{"compound": "SnHgAg2Te3S", "space_group": "Cm", "system": "p-type conduction", "method": "r2SCAN+SOC", "remark": "The undoped crystal's own electrons and holes change the coefficient by 10 μV/K or more up to 10¹⁸ per cm³ at 300 K, up to 10¹⁹ at 600 K and up to 10²⁰ at 900 K, and the second set's often at heavier doping and lower temperature too. Those values, of which some even have their sign reversed, hang on the gap, and on giving electrons and holes the same relaxation time. r2SCAN usually makes a gap too narrow. HSE06 gives these bands a gap of 0.43 eV", "thermopower S with 1e+18 carriers/cm³ at 900 K [uV/K]": -95, "thermopower S with 1e+19 carriers/cm³ at 900 K [uV/K]": -29, "thermopower S with 1e+20 carriers/cm³ at 900 K [uV/K]": 236, "thermopower S with 1e+21 carriers/cm³ at 900 K [uV/K]": 133}
{"compound": "Sn4C2O12P2", "space_group": "P2_1/c", "method": "r²SCAN", "shortest C–O bond length [Å]": 1.25, "shortest P–O bond length [Å]": 1.53, "shortest Sn–O bond length [Å]": 2.08}